Relaxed structures from a DFT study of interstitial O in amorphous In-Ga-Zn oxide (In:Ga:Zn = 1:4:1)

They can include metastable forms and reference structures, such as a clean host or a free molecule. Learned potentials proposed many of the starting structures, and made any amorphous part.

A periodic cell (Ga48In12O102Zn12), relaxed in r2SCAN:
174
Lattice="12.9534 0 0 0 12.9534 0 0 0 12.9534" pbc="T T T"
Zn 9.593 3.277 0.023
O 1.711 8.863 0.294
Ga 0.267 10.001 0.302
O 8.755 9.172 0.47
O 4.342 0.379 0.647
O 9.956 6.584 0.748
O 2.797 3.207 1.014
Ga 2.92 5.192 0.984
O 7.324 6.369 1.209
Zn 10.518 8.376 1.357
Zn 7.27 10.059 1.449
O 1.468 0.237 1.561
In 7.144 1.716 1.593
Zn 5.45 6.637 1.585
O 5.966 3.404 1.66
O 10.266 3.724 1.721
Ga 9.668 12.498 1.695
O 9.155 1.321 1.923
In 12.35 4.633 1.901
O 3.575 6.742 1.931
Zn 2.83 8.611 1.937
O 0.465 10.743 1.989
In 3.242 12.188 2.033
O 11.349 0.141 2.233
O 1.405 5.2 2.275
O 8.227 11.56 2.342
O 12.681 2.655 2.353
O 3.734 10.28 2.356
In 9.184 5.468 2.526
Ga 10.884 2.022 2.568
In 1.824 2.175 2.679
O 6.34 9.006 2.815
Ga 0.006 12.423 2.85
O 11.175 8.893 3.035
O 1.473 8.042 3.219
O 11.253 5.687 3.34
O 3.521 0.796 3.371
O 6.473 0.785 3.37
Zn 6.007 4.359 3.386
O 8.848 7.344 3.499
Ga 1.784 6.323 3.697
In 0.104 9.461 3.685
O 7.963 4.222 3.771
O 5.814 6.332 3.81
O 4.378 3.357 3.871
Ga 7.094 7.691 3.855
Zn 4.907 9.939 3.892
Ga 7.588 12.323 3.898
O 0.88 0.629 4.04
Ga 5.041 1.662 4.213
O 12.354 11.366 4.334
O 10.961 2.139 4.432
Ga 9.984 8.519 4.367
O 1.59 3.18 4.548
O 3.15 5.698 4.772
Zn 12.895 2.14 4.899
O 6.49 11.194 4.852
O 9.055 12.759 4.917
Ga 11.769 6.053 5.03
O 9.135 9.999 5.013
Zn 2.563 0.057 5.053
O 4.033 8.497 5.065
Ga 3.147 3.872 5.16
Ga 4.584 6.756 5.201
O 3.572 11.177 5.243
O 0.641 6.202 5.276
O 6.3 2.777 5.596
Ga 7.864 3.787 5.581
O 11.061 7.674 5.622
Ga 9.931 1.294 5.66
O 7.169 8.114 5.679
O 1.041 9.667 5.698
O 4.297 0.993 5.843
Ga 2.88 9.609 6.027
Ga 7.452 9.925 6.044
Ga 0.123 11.29 6.027
Ga 9.919 11.421 6.079
O 11.323 4.852 6.343
In 5.152 12.022 6.421
O 8.287 5.348 6.491
O 8.893 2.512 6.567
O 1.349 12.551 6.566
O 5.327 5.964 6.706
O 11.497 10.589 6.737
O 10.657 0.097 6.875
O 12.623 2.075 6.864
O 3.716 3.607 6.895
Ga 5.138 2.304 7.028
Ga 1.206 6.122 7.06
O 5.863 10.104 7.062
O 8.592 10.857 7.306
In 7.038 6.799 7.408
In 11.65 8.71 7.448
Ga 12.209 3.719 7.533
O 6.248 0.601 7.584
O 2.88 6.377 7.639
Ga 0.643 0.781 7.766
O 0.966 4.391 7.773
In 9.934 5.646 7.75
O 2.925 9.332 7.867
O 0.071 7.232 8.019
Ga 4.275 5.147 8.079
In 7.804 1.798 8.278
O 10.125 7.665 8.345
O 4.285 11.896 8.324
O 5.966 3.34 8.43
O 7.26 8.425 8.721
O 12.649 12.437 8.668
Ga 10.905 0.139 8.793
Ga 6.077 9.825 8.829
O 11.11 4.318 8.889
Zn 3.411 7.724 8.966
O 9.06 0.146 9.116
O 1.531 1.668 9.125
Ga 1.951 3.53 9.101
O 8.276 6.079 9.126
Ga 3.269 10.624 9.107
Ga 8.529 11.327 9.087
O 4.164 1.378 9.224
Ga 5.565 12.893 9.354
O 4.883 6.501 9.481
O 12.501 9.532 9.462
O 11.485 1.76 9.579
O 8.605 3.211 9.55
O 3.602 4.112 9.556
O 6.772 11.369 9.613
Ga 8.836 8.001 9.664
Ga 0.196 7.846 9.788
O 1.986 11.692 9.855
Ga 5.016 2.839 9.975
O 4.651 9.552 10.013
Ga 10.354 3.098 10.101
O 9.124 9.871 10.107
Ga 0.016 11.235 10.104
Ga 2.919 0.369 10.181
O 6.69 1.335 10.157
O 1.944 7.923 10.303
Ga 8.127 4.787 10.389
O 11.06 11.876 10.51
O 0.83 3.826 10.576
Zn 0.224 2.002 10.761
O 12.335 6.639 10.938
O 4.542 12.423 10.938
O 6.557 4.938 11.252
Ga 5.325 6.42 11.308
O 9.384 7.336 11.342
O 9.802 4.551 11.384
Ga 7.79 1.449 11.584
O 9.666 1.694 11.63
Ga 0.479 5.25 11.623
O 2.245 1.192 11.713
O 6.67 7.83 11.7
Ga 10.865 0.253 11.81
O 4.899 2.721 11.847
Ga 5.39 9.219 11.759
In 10.077 10.171 11.892
Ga 10.758 6.142 12.012
O 0.392 11.302 11.963
Ga 2.39 7.691 12.056
O 4.2 7.855 12.132
O 12.352 1.172 12.253
O 1.98 5.914 12.444
Ga 5.495 12.352 12.487
Zn 0.899 0.061 12.721
O 7.657 2.96 12.693
Ga 3.54 1.937 12.839
Ga 5.983 3.969 12.831
O 12.089 4.96 12.828
O 7.068 0.307 12.871
O 4.714 5.365 12.937
Ga 8.178 7.445 12.877
O 11.608 9.183 12.88
O 5.882 10.565 12.896
O 9.977 12.003 12.92

A periodic cell (Ga48In12O103Zn12, charge -1, net moment 1 μB), relaxed in r2SCAN:
175
Lattice="12.9534 0 0 0 12.9534 0 0 0 12.9534" pbc="T T T"
O 12.163 5.218 0.005
O 4.707 5.416 0.043
Ga 0.292 10.058 0.342
O 1.543 8.728 0.387
O 8.763 9.181 0.464
O 4.436 0.47 0.666
O 9.891 6.586 0.733
O 2.847 3.221 1.047
Ga 2.923 5.216 0.988
O 7.295 6.433 1.291
Zn 10.533 8.368 1.294
Zn 7.293 10.068 1.43
O 1.376 0.276 1.608
In 7.197 1.789 1.574
Zn 5.421 6.701 1.645
Ga 9.67 12.521 1.643
O 5.972 3.455 1.669
O 10.268 3.74 1.713
In 3.127 12.076 1.742
O 9.182 1.335 1.944
In 12.384 4.675 1.942
Zn 2.803 8.636 1.943
O 3.544 6.749 2.008
O 0.52 10.764 2.048
O 11.377 0.136 2.153
O 12.718 2.666 2.232
O 1.45 5.177 2.313
O 8.242 11.58 2.318
O 3.704 10.267 2.412
Ga 10.929 2.038 2.496
In 1.806 2.142 2.638
In 9.216 5.461 2.554
O 6.345 9.006 2.775
Ga 12.93 12.416 2.901
O 11.187 8.908 2.973
O 3.461 0.667 3.258
O 1.487 8.058 3.271
O 6.54 0.835 3.373
Zn 6.107 4.397 3.381
O 11.274 5.709 3.363
O 8.888 7.332 3.518
Ga 1.889 6.344 3.681
In 0.089 9.454 3.708
Ga 7.128 7.704 3.8
O 8.004 4.151 3.868
O 5.86 6.335 3.852
Zn 4.929 9.953 3.868
Ga 7.634 12.337 3.886
Ga 4.927 1.461 4.021
O 0.879 0.596 4.084
O 4.712 3.269 4.157
O 11.103 2.128 4.344
Ga 10.023 8.544 4.331
O 12.274 11.367 4.365
O 1.754 3.105 4.526
O 3.248 5.671 4.743
O 6.524 11.193 4.815
Zn 0.046 2.144 4.93
O 9.091 12.792 4.902
Ga 11.838 6.106 5.036
O 4.048 8.492 5.033
O 9.182 10.031 4.969
Zn 2.564 12.898 4.994
Ga 3.261 3.874 5.178
O 0.72 6.202 5.268
Ga 4.631 6.772 5.252
O 3.614 11.174 5.252
Ga 10.078 1.297 5.574
O 11.174 7.769 5.57
O 7.209 8.182 5.61
Ga 8.023 3.821 5.707
O 1.058 9.728 5.661
O 4.404 0.962 5.765
Ga 2.888 9.599 5.973
Ga 7.482 9.97 6.028
Ga 0.116 11.329 6.039
Ga 9.969 11.424 6.047
O 11.341 4.909 6.316
O 8.408 5.474 6.421
In 5.208 11.991 6.425
O 9.21 2.577 6.532
O 6.661 2.839 6.529
O 1.384 12.551 6.584
O 10.77 0.082 6.787
O 12.658 2.08 6.843
O 5.361 6.101 6.8
O 11.528 10.612 6.796
O 3.801 3.704 6.92
Ga 4.982 2.259 7.046
Ga 1.245 6.159 7.068
O 5.892 10.082 7.077
In 7.139 6.916 7.319
O 8.642 10.838 7.275
Ga 12.191 3.727 7.48
In 11.643 8.728 7.47
O 6.508 0.263 7.559
O 0.933 4.443 7.73
O 2.913 6.401 7.675
Ga 0.746 0.822 7.787
In 9.962 5.668 7.793
O 2.924 9.323 7.807
O 0.11 7.292 8.013
In 7.878 1.74 8.066
Ga 4.37 5.24 8.24
O 10.095 7.697 8.325
O 4.267 11.956 8.309
Ga 10.95 0.196 8.695
O 4.505 1.642 8.743
O 7.253 8.464 8.748
O 12.703 12.507 8.712
O 11.143 4.357 8.849
O 5.899 4.126 8.937
Ga 6.083 9.866 8.868
O 9.127 0.13 9.034
Zn 3.364 7.77 9.004
Ga 3.265 10.643 8.986
Ga 8.5 11.352 9.046
O 1.479 1.815 9.104
Ga 1.83 3.629 9.129
O 8.23 6.121 9.061
Ga 5.569 0.038 9.258
O 8.552 3.286 9.366
O 11.382 1.825 9.5
O 12.455 9.543 9.493
O 3.447 4.192 9.62
O 4.789 6.621 9.654
Ga 8.821 8.018 9.68
O 6.773 11.393 9.676
Ga 7.42 4.681 9.827
Ga 0.188 7.87 9.801
O 1.95 11.477 9.923
O 6.718 1.435 10.036
Ga 4.852 2.955 9.966
O 4.624 9.642 10.033
Ga 10.271 3.211 10.06
O 9.133 9.904 10.071
Ga 12.929 11.239 10.112
O 1.923 8.005 10.342
O 11.099 11.865 10.528
Zn 0.151 1.998 10.605
O 0.725 3.866 10.624
O 12.321 6.656 10.904
O 4.655 12.623 10.946
Ga 2.83 12.451 11.221
O 9.4 7.399 11.345
O 10.046 4.48 11.413
O 6.715 5.185 11.444
Ga 5.323 6.525 11.428
Ga 7.739 1.55 11.507
O 9.582 1.739 11.536
Ga 10.75 0.312 11.704
Ga 0.469 5.306 11.66
O 2.229 1.133 11.828
O 4.902 2.799 11.821
O 6.636 7.951 11.776
Ga 5.332 9.319 11.796
In 10.046 10.19 11.871
Ga 10.732 6.129 11.98
O 0.428 11.432 12.031
O 12.2 1.312 12.148
Ga 2.368 7.733 12.086
O 4.165 7.968 12.267
O 2.029 5.926 12.422
Ga 5.601 12.431 12.521
O 7.648 3.005 12.705
O 2.795 11.268 12.671
O 7.148 0.384 12.845
Ga 3.574 1.982 12.831
Ga 6.027 4.063 12.835
Zn 0.623 0.315 12.877
Zn 9.604 3.369 12.915
Ga 8.163 7.433 12.877
O 11.611 9.305 12.888
O 5.893 10.649 12.927
O 9.92 12.054 12.858

A periodic cell (Ga48In12O103Zn12, charge -1, net moment 1 μB), relaxed in HSE06:
175
Lattice="12.9534 0 0 0 12.9534 0 0 0 12.9534" pbc="T T T"
O 12.165 5.255 0.033
O 4.693 5.406 0.04
O 1.586 8.824 0.334
Ga 0.244 10.069 0.309
O 8.758 9.176 0.464
O 4.438 0.454 0.653
O 9.871 6.576 0.747
O 2.843 3.208 1.045
Ga 2.914 5.222 0.986
O 7.273 6.46 1.294
Zn 10.519 8.363 1.306
Zn 7.304 10.08 1.44
O 1.405 0.25 1.591
In 7.206 1.786 1.564
Zn 5.403 6.707 1.625
Ga 9.68 12.532 1.638
O 5.994 3.45 1.663
O 10.275 3.737 1.725
In 3.166 12.097 1.777
O 9.188 1.343 1.928
In 12.393 4.667 1.946
Zn 2.78 8.652 1.939
O 3.531 6.763 1.988
O 0.467 10.761 2.018
O 11.377 0.147 2.163
O 12.725 2.669 2.245
O 1.45 5.177 2.313
O 8.261 11.595 2.327
O 3.678 10.284 2.444
Ga 10.934 2.041 2.511
In 1.806 2.126 2.627
In 9.249 5.459 2.579
O 6.364 9.029 2.797
Ga 12.931 12.413 2.888
O 11.189 8.878 2.992
O 1.448 8.046 3.239
O 3.481 0.684 3.258
O 6.554 0.839 3.365
Zn 6.133 4.402 3.374
O 11.29 5.69 3.373
O 8.889 7.324 3.527
Ga 1.875 6.348 3.677
In 0.087 9.465 3.685
Ga 7.129 7.702 3.797
O 8.023 4.171 3.882
O 5.856 6.344 3.851
Zn 4.933 9.952 3.874
Ga 7.651 12.346 3.895
Ga 4.948 1.47 4.023
O 0.898 0.588 4.058
O 4.741 3.275 4.16
Ga 10.02 8.537 4.346
O 11.11 2.109 4.355
O 12.292 11.366 4.351
O 1.782 3.087 4.509
O 3.245 5.677 4.724
O 6.543 11.21 4.828
Zn 0.066 2.129 4.925
O 9.102 12.788 4.921
Ga 11.835 6.111 5.045
O 4.045 8.496 5.033
O 9.193 10.03 4.979
Zn 2.58 12.914 5.011
Ga 3.277 3.879 5.155
Ga 4.625 6.775 5.245
O 0.714 6.206 5.273
O 3.63 11.191 5.275
Ga 10.097 1.283 5.596
O 11.15 7.755 5.593
O 7.224 8.184 5.61
O 1.083 9.745 5.621
Ga 8.035 3.817 5.717
O 4.427 0.967 5.76
Ga 2.9 9.612 5.971
Ga 7.493 9.973 6.027
Ga 0.127 11.322 6.022
Ga 9.977 11.418 6.064
O 11.333 4.921 6.324
O 8.403 5.467 6.437
In 5.223 11.995 6.433
O 9.207 2.559 6.532
O 6.672 2.846 6.545
O 1.356 12.573 6.575
O 10.786 0.065 6.806
O 12.659 2.092 6.839
O 5.349 6.133 6.804
O 11.546 10.59 6.775
O 3.816 3.713 6.896
Ga 4.989 2.268 7.042
Ga 1.225 6.162 7.076
O 5.91 10.092 7.078
In 7.137 6.918 7.308
O 8.662 10.816 7.289
Ga 12.173 3.729 7.477
In 11.62 8.727 7.485
O 6.51 0.27 7.556
O 2.897 6.391 7.663
Ga 0.724 0.826 7.796
O 0.902 4.458 7.755
In 9.953 5.676 7.795
O 2.937 9.328 7.801
O 0.103 7.312 8.014
In 7.878 1.737 8.069
Ga 4.357 5.241 8.23
O 4.278 11.956 8.311
O 10.098 7.686 8.35
Ga 10.945 0.181 8.728
O 4.513 1.646 8.733
O 7.253 8.452 8.744
O 12.714 12.513 8.742
O 11.108 4.345 8.834
O 5.877 4.13 8.937
Ga 6.098 9.864 8.864
O 9.11 0.135 9
Zn 3.338 7.758 8.993
Ga 3.286 10.636 8.985
O 1.452 1.83 9.107
Ga 1.801 3.639 9.144
O 8.215 6.115 9.052
Ga 8.51 11.351 9.052
Ga 5.582 0.042 9.249
O 8.53 3.281 9.385
O 11.364 1.828 9.506
O 12.44 9.544 9.503
O 3.43 4.183 9.598
O 4.762 6.611 9.656
Ga 8.809 8.006 9.69
O 6.783 11.39 9.665
Ga 7.398 4.681 9.815
Ga 0.168 7.872 9.807
O 1.971 11.442 9.942
O 6.721 1.428 10.034
Ga 4.829 2.959 9.957
O 4.643 9.646 10.028
Ga 10.252 3.211 10.06
O 9.121 9.894 10.091
Ga 12.905 11.238 10.133
O 1.904 7.984 10.339
O 11.044 11.893 10.48
Zn 0.119 2.015 10.611
O 0.72 3.877 10.651
O 12.305 6.656 10.908
O 4.672 12.634 10.939
Ga 2.848 12.452 11.189
O 10.08 4.458 11.432
O 6.691 5.174 11.434
Ga 5.315 6.523 11.42
O 9.373 7.369 11.353
Ga 7.736 1.555 11.501
O 9.575 1.725 11.542
Ga 10.749 0.306 11.7
Ga 0.454 5.322 11.673
O 2.242 1.099 11.834
O 4.882 2.798 11.812
O 6.627 7.946 11.771
Ga 5.334 9.317 11.791
In 10.018 10.184 11.885
Ga 10.718 6.123 11.995
O 0.384 11.423 12.003
Ga 2.37 7.744 12.078
O 12.202 1.29 12.153
O 4.166 7.965 12.251
O 2.007 5.95 12.44
Ga 5.615 12.425 12.509
O 7.641 3.003 12.697
O 3.018 11.25 12.654
O 7.146 0.393 12.844
Ga 3.57 1.971 12.831
Ga 6.014 4.054 12.828
Zn 0.628 0.265 12.856
Zn 9.601 3.352 12.925
Ga 8.148 7.431 12.883
O 11.581 9.283 12.876
O 5.917 10.647 12.91
O 9.945 12.041 12.864

A periodic cell (Ga48In12O103Zn12, charge -1, net moment 1 μB), relaxed in HSE06:
175
Lattice="12.9534 0 0 0 12.9534 0 0 0 12.9534" pbc="T T T"
Zn 9.55 3.417 0.048
O 1.906 8.87 0.131
Ga 0.369 9.923 0.259
O 8.843 9.272 0.358
O 4.716 5.17 0.635
O 4.327 0.363 0.672
O 9.773 6.584 0.806
O 2.689 3.065 1.036
O 6.735 7.739 1.04
Ga 2.891 5.062 1.087
Zn 10.508 8.425 1.31
Zn 7.275 9.994 1.363
O 1.477 0.117 1.555
O 6.368 3.352 1.586
Zn 5.167 6.813 1.603
In 7.158 1.524 1.739
Ga 9.675 12.429 1.679
O 10.275 3.714 1.767
O 9.19 1.278 1.887
In 12.399 4.559 1.925
O 3.296 6.843 2.026
Zn 2.654 8.735 1.977
O 0.466 10.618 1.991
In 3.288 12.168 2.062
O 11.35 0.058 2.234
O 12.656 2.58 2.34
O 1.419 5.079 2.321
O 8.203 11.544 2.345
O 3.733 10.272 2.442
Ga 10.894 1.932 2.576
In 1.793 2.041 2.675
In 9.395 5.373 2.796
Ga 0.009 12.318 2.824
O 10.997 8.992 3.016
O 6.476 9.152 2.954
O 1.236 8.015 3.131
Zn 6.035 4.351 3.255
O 3.53 0.746 3.415
O 11.38 5.657 3.401
O 6.464 0.63 3.459
Ga 1.894 6.383 3.56
O 5.79 6.374 3.619
O 8.823 7.245 3.609
In 12.896 9.412 3.734
O 4.456 3.294 3.774
O 7.963 4.287 3.883
Ga 7.075 7.703 3.906
O 0.863 0.536 4.019
Zn 4.915 9.972 4.002
Ga 7.582 12.133 3.993
Ga 5.076 1.612 4.288
O 12.294 11.332 4.332
O 10.938 2.065 4.438
Ga 9.939 8.511 4.409
O 1.619 3.061 4.512
O 3.202 5.651 4.642
Zn 12.894 2.05 4.904
O 9.081 12.671 4.915
Ga 3.173 3.832 5.014
O 3.957 8.457 5.029
O 6.472 11.093 5.013
Zn 2.588 0.012 5.097
Ga 11.88 6.104 5.093
Ga 4.606 6.741 5.116
O 0.743 6.184 5.259
O 9.064 9.847 5.255
O 3.597 11.155 5.32
O 11.253 7.801 5.52
O 6.266 2.679 5.597
Ga 9.884 1.249 5.677
Ga 7.759 3.777 5.669
O 6.929 8.042 5.707
O 1.012 9.692 5.666
O 4.31 0.912 5.881
Ga 2.838 9.596 6.018
Ga 0.076 11.296 6.02
Ga 9.863 11.39 6.168
O 11.276 4.963 6.383
Ga 7.399 9.741 6.387
O 5.393 5.775 6.466
In 5.187 11.962 6.546
O 8.85 2.486 6.567
O 1.272 12.585 6.55
O 8.192 5.28 6.673
O 3.664 3.531 6.765
O 11.477 10.58 6.787
O 10.63 0.102 6.919
O 12.615 2.143 6.867
Ga 1.288 6.166 7.028
Ga 5.085 2.219 7.081
O 5.784 10.082 7.342
O 8.472 11.046 7.344
Ga 12.218 3.812 7.493
O 3.002 6.425 7.469
In 6.886 6.723 7.539
In 11.7 8.689 7.473
O 6.276 0.615 7.643
Ga 0.619 0.83 7.766
O 0.965 4.476 7.793
Ga 4.278 5.048 7.799
O 2.859 9.398 7.85
In 9.804 5.562 7.921
O 0.227 7.324 7.999
In 7.785 1.913 8.338
O 5.928 3.396 8.301
O 7.593 8.569 8.286
O 10.239 7.568 8.356
O 4.162 12.127 8.361
O 12.634 12.514 8.693
Ga 10.891 0.194 8.841
Zn 3.491 7.773 8.823
O 11.147 4.327 8.892
O 1.536 1.741 9.088
Ga 1.934 3.603 9.119
O 5.215 6.746 9.053
Ga 6.209 9.643 9.113
Ga 3.267 10.715 9.052
Ga 8.478 11.426 9.134
O 9.06 0.227 9.19
O 4.21 1.591 9.261
Ga 5.585 0.027 9.389
O 3.572 4.309 9.407
O 8.203 6.164 9.362
O 12.62 9.542 9.493
O 8.604 3.393 9.559
Ga 8.917 8.064 9.604
O 11.439 1.8 9.688
O 6.739 11.384 9.702
Ga 0.36 7.865 9.79
O 1.976 11.777 9.822
Ga 5.036 3.147 9.996
O 4.48 9.673 10.035
O 9.225 9.949 10.009
Ga 2.95 0.464 10.079
Ga 10.335 3.197 10.136
Ga 0.069 11.28 10.097
O 6.718 1.421 10.158
O 2.119 7.735 10.283
O 11.112 11.918 10.544
O 0.866 3.849 10.641
Ga 7.945 4.803 10.735
Zn 0.23 2.021 10.794
O 5.97 4.686 10.81
Ga 5.853 6.696 10.837
O 6.694 8.527 10.762
O 12.46 6.658 10.912
O 4.554 12.555 10.942
O 9.687 7.612 11.325
O 9.931 4.63 11.424
Ga 7.78 1.625 11.578
O 2.207 1.161 11.663
O 9.638 1.766 11.735
Ga 0.554 5.305 11.67
Ga 5.323 9.352 11.713
Ga 10.836 0.304 11.831
In 10.204 10.161 11.799
O 4.798 2.71 11.899
O 7.32 6.207 12.024
Ga 10.833 6.234 11.985
Ga 2.656 7.566 12.031
O 4.517 7.667 12.008
O 0.439 11.255 11.959
O 12.354 1.164 12.286
O 7.669 3.389 12.262
O 2.113 5.843 12.479
Ga 5.499 12.434 12.475
Zn 0.899 0.024 12.697
Ga 3.47 1.872 12.824
Ga 5.873 3.982 12.789
Ga 8.35 7.522 12.787
O 7.037 0.485 12.86
O 12.168 5.187 12.933
O 11.689 9.145 12.875
O 5.812 10.64 12.914
O 9.978 11.986 12.895

A periodic cell (Ga48In12O103Zn12, charge -2), relaxed in r2SCAN:
175
Lattice="12.9534 0 0 0 12.9534 0 0 0 12.9534" pbc="T T T"
O 12.171 5.222 0.014
Ga 8.157 7.368 0.002
O 4.734 5.482 0.089
Ga 0.236 10.031 0.284
O 1.514 8.717 0.37
O 8.781 9.119 0.577
O 4.547 0.534 0.686
O 9.882 6.545 0.728
O 2.854 3.203 1.026
Ga 2.949 5.205 0.999
Zn 10.539 8.311 1.349
O 7.348 6.311 1.426
Zn 7.24 10.024 1.389
O 1.446 0.17 1.537
In 7.205 1.781 1.545
In 3.251 12.032 1.621
Ga 9.664 12.48 1.61
O 5.975 3.442 1.657
O 10.279 3.713 1.717
Zn 5.447 6.707 1.679
O 9.191 1.298 1.916
In 12.387 4.642 1.946
Zn 2.772 8.617 1.928
O 3.538 6.738 2.05
O 0.463 10.71 2.001
O 11.386 0.101 2.105
O 12.733 2.623 2.192
O 1.452 5.166 2.306
O 8.24 11.546 2.308
O 3.701 10.23 2.408
Ga 10.937 1.996 2.467
In 1.824 2.072 2.586
In 9.186 5.438 2.561
O 6.329 8.948 2.779
Ga 12.95 12.372 2.838
O 11.173 8.88 3.018
O 3.49 0.611 3.219
O 1.476 8.045 3.274
O 6.557 0.814 3.354
Zn 6.115 4.387 3.365
O 11.273 5.692 3.356
O 8.891 7.304 3.585
Ga 1.91 6.335 3.665
In 0.082 9.444 3.696
Ga 7.13 7.681 3.844
O 8.004 4.131 3.881
O 5.863 6.312 3.907
Zn 4.922 9.918 3.871
Ga 7.636 12.304 3.878
O 0.891 0.577 4.006
Ga 4.936 1.439 3.989
O 4.718 3.249 4.134
O 11.113 2.085 4.317
O 12.294 11.368 4.333
Ga 10.01 8.535 4.379
O 1.77 3.065 4.472
O 3.243 5.654 4.756
O 6.524 11.173 4.839
Zn 0.063 2.115 4.889
O 9.08 12.782 4.908
Zn 2.577 12.868 4.935
Ga 11.844 6.094 5.028
O 4.039 8.471 5.047
O 9.165 10.02 5.013
Ga 3.258 3.846 5.152
O 3.624 11.152 5.246
O 0.725 6.191 5.268
Ga 4.622 6.751 5.281
Ga 10.078 1.291 5.567
O 11.167 7.742 5.6
O 1.048 9.727 5.65
O 4.412 0.957 5.737
Ga 8.023 3.837 5.716
O 7.18 8.193 5.655
Ga 2.874 9.588 5.96
Ga 0.112 11.338 6.015
Ga 7.461 9.975 6.093
Ga 9.95 11.429 6.071
O 11.332 4.894 6.303
O 8.386 5.489 6.448
In 5.2 11.986 6.435
O 9.216 2.585 6.514
O 6.658 2.862 6.533
O 1.386 12.569 6.527
O 10.767 0.083 6.791
O 12.683 2.09 6.803
O 5.349 6.126 6.846
O 11.527 10.611 6.763
O 3.786 3.704 6.897
Ga 4.972 2.268 7.019
Ga 1.243 6.155 7.073
O 5.893 10.107 7.181
O 8.642 10.847 7.315
In 7.127 6.937 7.372
O 6.49 0.291 7.548
Ga 12.183 3.717 7.478
In 11.64 8.743 7.478
O 0.926 4.443 7.739
O 2.901 6.419 7.704
Ga 0.756 0.825 7.759
In 9.973 5.706 7.779
O 2.893 9.337 7.795
O 0.094 7.287 8.011
In 7.874 1.768 8.053
Ga 4.368 5.282 8.287
O 10.056 7.742 8.306
O 4.207 12.035 8.285
Ga 10.948 0.193 8.717
O 4.506 1.689 8.725
O 12.729 12.504 8.668
O 11.155 4.402 8.843
O 7.201 8.461 8.841
O 5.908 4.182 8.93
Ga 3.216 10.698 8.929
O 9.09 0.193 8.995
Zn 3.36 7.812 9.02
Ga 6.058 9.882 9.004
O 1.485 1.811 9.088
Ga 1.845 3.62 9.12
O 8.255 6.146 9.089
Ga 8.492 11.402 9.077
Ga 5.554 0.086 9.237
O 11.4 1.875 9.418
O 8.565 3.318 9.359
O 12.44 9.545 9.48
O 3.455 4.202 9.617
O 4.779 6.683 9.706
Ga 8.814 8.038 9.709
O 6.761 11.453 9.693
Ga 7.43 4.704 9.84
Ga 0.181 7.872 9.797
O 6.706 1.526 10.019
Ga 4.895 2.98 9.96
Ga 10.288 3.237 10.042
O 1.933 11.472 9.956
O 4.507 9.766 10.073
O 9.115 9.936 10.088
Ga 12.886 11.258 10.112
O 1.908 7.994 10.348
O 11.034 11.958 10.382
Zn 0.133 1.973 10.565
O 0.743 3.834 10.631
O 12.347 6.636 10.898
O 4.708 12.739 10.932
Ga 2.908 12.347 11.257
O 10.065 4.504 11.403
O 6.703 5.191 11.439
O 9.483 7.488 11.364
Ga 7.77 1.614 11.468
O 9.619 1.753 11.514
Ga 5.403 6.684 11.47
Ga 10.74 0.274 11.694
Ga 0.474 5.273 11.662
O 4.899 2.849 11.818
O 2.285 1.014 11.877
In 9.954 10.047 11.935
Ga 10.754 6.156 11.972
O 6.686 7.898 11.991
Ga 4.628 9.801 12.019
O 0.284 11.399 11.995
O 12.21 1.271 12.109
Ga 2.336 7.689 12.089
O 4.115 8.066 12.303
O 2.04 5.889 12.426
Ga 5.671 12.487 12.496
O 3.287 11.069 12.558
O 7.672 3.039 12.699
Zn 0.619 0.229 12.824
O 7.231 0.416 12.796
Ga 3.609 1.968 12.815
Ga 6.032 4.104 12.837
O 9.946 11.979 12.829
Zn 9.626 3.394 12.906
O 11.581 9.204 12.888
O 5.971 10.712 12.924
